Sc3Zr3IrTe2 (space group P-62m), 193Ir Mössbauer spectrum / r2SCAN / Ir Mössbauer isomer shift with respect to iridium metal: 2.49 mm/s
Mg4PtGa3 (space group Pmm2, no. 25) / r2SCAN / resistivity × MFP, worst axis: 29.9 ×10⁻¹⁶ Ω m²
NaPd3Si2 (space group Imm2, no. 44) / r2SCAN / plasma energy: 3.07 eV / RMS Fermi velocity: 5.47 ×10⁵ m/s / bulk resistivity × electron mean free path: 29.6 ×10⁻¹⁶ Ω m² / lowest plasma frequency ωp: 2.87 eV / maximum plasma energy ħω_p: 3.19 eV / ρλ product along the best axis: 26.8 ×10⁻¹⁶ Ω m²
K2CuVS4 (space group Fddd, no. 70) / HSE06 / calculated direct band gap: 2.51 eV / calculated electronic band gap Eg with SOC included: 2.28 eV
Sc2Mg2Pd3 (space group R-3m, no. 166) / r2SCAN / volume-specific absorption cross-section σ_abs/V of a small sphere in H₂O (400–700 nm): 26 μm²/μm³ / volume-specific absorption cross-section σ_abs/V of a small sphere in H₂O (700–1350 nm): 5.1 μm²/μm³
RuCuAl2 (space group Cmme, no. 67) / r2SCAN (remark: elastically unstable) / second-order elastic constant C44: 89.2 GPa / second-order elastic constant C55: -29.0 GPa / second-order elastic constant C66: 115 GPa
lanarkite-type Pb2O(SeO4) / r2SCAN / second-order elastic constant C44: 6.7 GPa / second-order elastic constant C55: 23.3 GPa / second-order elastic constant C66: 13.2 GPa / second-order elastic constant C15: 7.2 GPa / second-order elastic constant C25: 4.1 GPa / second-order elastic constant C35: -15.7 GPa
Sr3Pd4Zn2 (space group C2/m, no. 12) / r2SCAN / volume-specific absorption cross-section σ_abs/V of a small sphere in H₂O (400–700 nm): 28 μm²/μm³ / volume-specific absorption cross-section σ_abs/V of a small sphere in H₂O (700–1350 nm): 8.1 μm²/μm³